formula, symmetry, functional, result
PdMnCs₂Br₆, No. 225, r2SCAN+U+rVV10, average atomic basin volume of cesium from Bader analysis 35.7 Å3; average atomic basin volume of manganese from Bader analysis 11.8 Å3; average atomic basin volume of palladium from Bader analysis 16.9 Å3; average atomic basin volume of bromine from Bader analysis 33.4 Å3
Sr4Ag3Au, Pmm2, r2SCAN meta-GGA, average atomic basin volume of strontium from Bader analysis 22.9 Å3; average atomic basin volume of silver from Bader analysis 38.8 Å3; average atomic basin volume of gold from Bader analysis 40.5 Å3
CrAlNa₂O₄, No. 10, r2SCAN+U, average atomic basin volume of sodium from Bader analysis 7.4 Å3; average atomic basin volume of aluminum from Bader analysis 3.3 Å3; average atomic basin volume of chromium from Bader analysis 7.8 Å3; average atomic basin volume of oxygen from Bader analysis 13.1 Å3
C22H34Co2N2O20, P-1, r2SCAN+rVV10, average atomic basin volume of nitrogen from Bader analysis 10.4 Å3; average atomic basin volume of hydrogen from Bader analysis 3.5 Å3; average atomic basin volume of cobalt from Bader analysis 9.8 Å3; average atomic basin volume of carbon from Bader analysis 8.1 Å3; average atomic basin volume of oxygen from Bader analysis 16.8 Å3
ordered Mg₀.₅Zn₀.₅Po, No. 122, r2SCAN+rVV10, average atomic basin volume of magnesium from Bader analysis 8.4 Å3; average atomic basin volume of zinc from Bader analysis 18.8 Å3; average atomic basin volume of polonium from Bader analysis 53.8 Å3
LaUBe26, F432, r2SCAN meta-GGA, average atomic basin volume of lanthanum from Bader analysis 19.9 Å3; average atomic basin volume of uranium from Bader analysis 20.8 Å3; average atomic basin volume of beryllium from Bader analysis 9.0 Å3
AgPd₈As₂, No. 8, r2SCAN meta-GGA, average atomic basin volume of palladium from Bader analysis 16.0 Å3; average atomic basin volume of silver from Bader analysis 16.4 Å3; average atomic basin volume of arsenic from Bader analysis 14.1 Å3
CuNi₅, No. 123, r2SCAN meta-GGA, average atomic basin volume of nickel from Bader analysis 10.6 Å3; average atomic basin volume of copper from Bader analysis 10.8 Å3
Cr₂FeNaO₈, No. 12, r2SCAN+U, average atomic basin volume of sodium from Bader analysis 8.7 Å3; average atomic basin volume of iron from Bader analysis 7.5 Å3; average atomic basin volume of chromium from Bader analysis 7.3 Å3; average atomic basin volume of oxygen from Bader analysis 16.1 Å3
Cd₂SrCs₃Cl₉, No. 164, r2SCAN+rVV10, average atomic basin volume of cesium from Bader analysis 38.9 Å3; average atomic basin volume of strontium from Bader analysis 17.6 Å3; average atomic basin volume of cadmium from Bader analysis 15.4 Å3; average atomic basin volume of chlorine from Bader analysis 32.5 Å3
Rb₄HBr₂Cl, No. 10, r2SCAN+rVV10, average atomic basin volume of rubidium from Bader analysis 30.4 Å3; average atomic basin volume of hydrogen from Bader analysis 26.6 Å3; average atomic basin volume of bromine from Bader analysis 47.7 Å3; average atomic basin volume of chlorine from Bader analysis 39.4 Å3
C₁₃H₁₆N₆O, No. 2, r2SCAN+rVV10, average atomic basin volume of carbon from Bader analysis 8.5 Å3; average atomic basin volume of hydrogen from Bader analysis 5.4 Å3; average atomic basin volume of oxygen from Bader analysis 15.2 Å3; average atomic basin volume of nitrogen from Bader analysis 15.0 Å3
Y2NiRh, P4/mmm, r2SCAN meta-GGA, average atomic basin volume of yttrium from Bader analysis 15.1 Å3; average atomic basin volume of nickel from Bader analysis 22.0 Å3; average atomic basin volume of rhodium from Bader analysis 26.2 Å3
TiNpAcO₆, No. 149, r2SCAN+U, average atomic basin volume of actinium from Bader analysis 23.0 Å3; average atomic basin volume of neptunium from Bader analysis 15.2 Å3; average atomic basin volume of titanium from Bader analysis 6.9 Å3; average atomic basin volume of oxygen from Bader analysis 15.4 Å3
Al₃Gd, No. 166, r2SCAN meta-GGA, average atomic basin volume of gadolinium from Bader analysis 18.6 Å3; average atomic basin volume of aluminum from Bader analysis 20.0 Å3
Al₄Au₂Hf₃, No. 12, r2SCAN meta-GGA, average atomic basin volume of hafnium from Bader analysis 15.6 Å3; average atomic basin volume of gold from Bader analysis 28.8 Å3; average atomic basin volume of aluminum from Bader analysis 13.9 Å3